First-principles data

HSE06 on r2SCAN+rVV10 geometries gives 2H-MoTe₂ (space group P63/mmc) doped with 1.6×10²¹ cm⁻³ phosphorus occupying 6.25% of the tellurium sites (layered bulk, neutral dopants in a periodic supercell, undoped r2SCAN+rVV10 lattice parameters, without SOC) (remark: not checked against measurements; its carriers are neither clearly free nor bound) a band velocity relative to the undoped band's (corrected for the array's band folding, valence band, at the level that one hole per dopant would reach) of 1.03, a surviving spectral weight of the unfolded band (VB, at the energy for 1 hole/dopant) of 85 %, a share of the band on P (valence band, at the level that one hole per dopant would reach) of 1.7 % and a share of the band on the replaced atom before doping (valence band, at the level that one hole per dopant would reach) of 1.2 %. HSE06 on r2SCAN geometries predicts that the Ia-3 phase of In₂O₃ with yttrium incorporated at 3.12% of its indium sites (9.5×10²⁰ dopants per cm³) (uncharged dopants in a regular array, each next to 6 oxygen atoms, r2SCAN lattice as before doping, point symmetry 2 at the dopant, SOC ignored) (remark: not checked against measurements; another form is close in energy, and other methods may prefer it) has a v_doped/v_undoped (conduction band velocity, supercell folding corrected, at the filling level for one electron per dopant) of 0.98, a fraction of spectral weight remaining in the unfolded conduction band at the one-electron-per-dopant filling level of 97 %, an Y-derived fraction of the conduction band (CB) at the nominal Fermi level for one electron per impurity of 0.6 % and a percentage contribution of the replaced atom to the undoped conduction band, at the level it would fill to if each dopant gave one electron of 1.6 %. r2SCAN predicts that P-doped 4H-SiC (P6₃mc, 0.781% of Si sites substituted, 3.8×10²⁰ cm⁻³) (ordered array of neutral impurities on quasi-cubic (k) sites, 4 nearest-neighbor C, pure host's r2SCAN lattice, local symmetry 3m, spin-orbit coupling neglected) (remark: not checked against measurements; another form is close in energy, and other methods may prefer it) has a carrier group velocity at the Fermi surface divided by that of the pristine host band, corrected for the array's zone folding of 0.99, a spectral weight of the unfolded band at the Fermi surface of 87 %, a fraction of the band's weight on phosphorus at the Fermi surface of 2.2 % and a projected weight of the undoped band on the atom to be replaced, at the Fermi surface of 0.5 %. LAK on r2SCAN geometries gives SiGe:N (F-43m, N_N = 2.2×10²⁰ cm⁻³, 0.926% of Si sites) (ordered alloy, neutral dopants in a periodic supercell, undoped r2SCAN lattice parameters, without SOC) (remark: not checked against measurements) a v_doped/v_undoped (conduction band velocity, supercell folding corrected, at the filling level for one electron per dopant) of 0.93, a fraction of spectral weight remaining in the unfolded conduction band at the one-electron-per-dopant filling level of 95 %, a N-derived fraction of the conduction band (CB) at the nominal Fermi level for one electron per impurity of 0.8 % and a percentage contribution of the replaced atom to the undoped conduction band, at the level it would fill to if each dopant gave one electron of 0.4 %. LAK on r2SCAN geometries gives Ge (Fd-3m) with As on 3.12% of the Ge sites (1.4×10²¹ cm⁻³) (periodic array of neutral dopants, at the undoped r2SCAN lattice, no spin-orbit coupling, conduction band edge taken at L) (remark: not checked against measurements) a carrier group velocity at the Fermi surface divided by that of the pristine host band, corrected for the array's zone folding of 0.99, a spectral weight of the unfolded band at the Fermi surface of 84 %, a fraction of the band's weight on arsenic at the Fermi surface of 8.1 % and a projected weight of the undoped band on the atom to be replaced, at the Fermi surface of 3.1 %. HSE06 on r2SCAN geometries gives β-phase Ga₂O₃ (C2/m) at a doping level of 1.6×10²¹ cm⁻³ (Hf substituting for 4.17% of the Ga atoms) (charge-neutral periodic doping, site bonded to 6 oxygen atoms, cell fixed to the undoped r2SCAN lattice, dopant site symmetry m, no spin-orbit interaction) (remark: not checked against measurements) a carrier group velocity at the Fermi surface divided by that of the pristine host band, corrected for the array's zone folding of 1.02, a spectral weight of the unfolded band at the Fermi surface of 97 %, a fraction of the band's weight on hafnium at the Fermi surface of 0.8 % and a projected weight of the undoped band on the atom to be replaced, at the Fermi surface of 2.1 %. LAK on r2SCAN geometries predicts that tin-doped 3C-SiC (F-43m) with [Sn_C] = 7.6×10²⁰ cm⁻³ (1.56% of that sublattice) (neutral dopants on a regular lattice, r2SCAN cell of the dopant-free crystal, SOC off) (remark: not checked against measurements) has a v_doped/v_undoped (conduction band velocity, supercell folding corrected, at the filling level for one electron per dopant) of 1.01, a fraction of spectral weight remaining in the unfolded conduction band at the one-electron-per-dopant filling level of 88 %, a Sn-derived fraction of the conduction band (CB) at the nominal Fermi level for one electron per impurity of 3.0 % and a percentage contribution of the replaced atom to the undoped conduction band, at the level it would fill to if each dopant gave one electron of 0.4 %. r2SCAN gives hexagonal SiC (4H, P6₃mc) with 3.0×10²¹ Ga atoms/cm³ occupying 6.25% of the C positions (ordered array of neutral impurities on hexagonal (h) sites, 4 nearest-neighbor Si, pure host's r2SCAN lattice, local symmetry 3m, spin-orbit coupling neglected) (remark: not checked against measurements; another form is close in energy, and other methods may prefer it) a band velocity relative to the undoped band's (corrected for the array's band folding, valence band, at the level that one hole per dopant would reach) of 0.76, a surviving spectral weight of the unfolded band (VB, at the energy for 1 hole/dopant) of 63 %, a share of the band on Ga (valence band, at the level that one hole per dopant would reach) of 0.5 % and a share of the band on the replaced atom before doping (valence band, at the level that one hole per dopant would reach) of 4.6 %.